First-principles data

r2SCAN gives the F-Ca pair (Fᵢ–Ca_Ga) in gallium(III) nitride (charge -2, Cs symmetry, local vibrational mode: the highest of 8 found about its light atoms, mostly of atoms other than the defect's F) (remark: further local modes may be missing) an isotope shift of the harmonic wavenumber (¹⁵N in place of ¹⁴N at an N 2.40 Å from the defect's F) of -10.0 cm-1. r2SCAN gives the Si-Ga pair (Si_Zr–Ga_Zr) in monoclinic zirconium dioxide (space group P2₁/c) (charge -1, C1 symmetry, local vibrational mode: the highest of 3) (remark: its lab check passed, but had no case like this) an isotope shift of the harmonic wavenumber (³⁰Si in place of ²⁸Si at the defect's Si) of -10.3 cm-1. r2SCAN predicts that the P-O pair (P_Se–O_Se) in 2H-tungsten diselenide (2H polytype, at the measured lattice, charge -1, C3v symmetry, local vibrational mode: the 3rd highest of 5) has an isotope shift of the harmonic wavenumber (¹⁸O in place of ¹⁶O at the defect's O) of -1.3 cm-1. r2SCAN predicts that the N-Y pair (Nᵢ–Y_Al) in aluminum nitride (charge +2, C1 symmetry, local vibrational mode: the only one, mainly a stretch of N-N) has an isotope shift of the harmonic wavenumber (¹⁵N in place of ¹⁴N at the defect's N) of -31.0 cm-1 and an isotope shift of the harmonic wavenumber (¹⁵N in place of ¹⁴N at an N 1.20 Å from the defect's N) of -27.6 cm-1. r2SCAN predicts that the Si-N pair (Si_La–N_O) in hexagonal lanthana (charge 0, at a 4-fold site of O, C1 but nearly Cs symmetry, local vibrational mode: the 2nd highest of 5) (remark: its lab check passed, but had no case like this) has an isotope shift of the harmonic wavenumber (³⁰Si in place of ²⁸Si at the defect's Si) of -12.0 cm-1. r2SCAN gives the Mg-B pair (Mg_C–B_C) in cubic diamond (carbon) (charge +1, C3v symmetry, local vibrational mode: the only one, 2-fold degenerate) an isotope shift of the harmonic wavenumber (¹⁰B in place of ¹¹B at the defect's B) of 19.9 cm-1. r2SCAN predicts that the O-Si pair (Oᵢ–Si_In) in bixbyite indium(III) oxide (charge +2, C1 symmetry, local vibrational mode: the 4th highest of 5, mostly of atoms other than the defect's O and Si) (remark: its lab check passed, but had no case like this; may lie within the host's longitudinal optical band) has an isotope shift of the harmonic wavenumber (³⁰Si in place of ²⁸Si at the defect's Si) of -1.7 cm-1.